Q: What does PBE give for SnCdTeSe (Cm, #8)?
A: The mean distance from the Cd site to its 3 nearest neighbours is 2.845 Å.

Task: estimate the rVV10 result for SnCd3Se2Te2 (Pm, #6).
Answer: mean distance from the Cd site to its 3 nearest neighbours 2.986 Å